SCAN+rVV10 run on Ga2InY3La3Ge3 (C2) (remark: doubtful: it includes the strain energy of another functional's geometry) finished: LaYGaGe–LaYInGe mixing energy (Amm2 endmembers as reference) = 5.449 meV atom⁻¹